Computed values

Crystal	Symmetry	System	Theory	Remark	Result
rhodium aluminide (RhAl)	#221	Br at a vacancy trap on the Rh sublattice, Br coordinated by 8 Al and 6 Rh	DFT (r2SCAN)	not checked against measurements; the small cell strains the interstitial, raising its energy	binding energy of interstitial Br to the vacancy (positive if they attract, without zero-point energy) 5.24 eV; binding energy of interstitial Br to the vacancy (positive if they attract, with zero-point energy) 5.26 eV
amorphous SiO2 with 4.1 OH per nm²	-	reaction O-H* + O-VO(OiPr)2* → (O)2VO(OiPr)* + iPrOH (later ligand exchange; following O-H* + VO(OiPr)3 → O-VO(OiPr)2* + iPrOH; the grafted V is bonded to one O of the surface), 1.45 nm² cell	RPBE//r2SCAN+rVV10	r2SCAN+rVV10 missed its lab check on barriers; one patch of a glass that a learned potential made	activation barrier 0.95 eV; reverse barrier (from the adsorbed products) 0.18 eV; overall barrier (largest rise from any state to a later one, desorption included) 0.95 eV
4H-carborundum	-	boron incorporated on the carbon sublattice paired with a silicon monovacancy (B_{C}–V_{Si}), hk configuration, Si(h) and C(k) sites, total magnetic moment 0 μ_B for q = +3 and 1 μ_B for q = +2	hybrid DFT (HSE06)	it has rearranged away from the named sites; the spin is unsure; may be a broken-symmetry spin state; one charge is never the lowest (negative U)	mass-weighted displacement ΔQ between the charge states (+3/+2) 0.90 amu^½ Å; largest displacement of an atom between the charge states (+3/+2) 0.13 Å
non-crystalline Ga2O3	-	Ga atom (bonded to 4 O; 3.65 Å from the defect) at an O vacancy (charge 0; the missing O was bonded to 3 Ga; nearest metals Ga at 1.4 Å, Ga at 1.7 Å, Ga at 2.3 Å, Ga at 3.3 Å and Ga at 3.4 Å)	LAK on r2SCAN geometries	such values missed their lab check; a learned potential made the glass; includes a lasting rearrangement of the glass	quadrupole coupling C_Q of ⁷¹Ga -13.8 MHz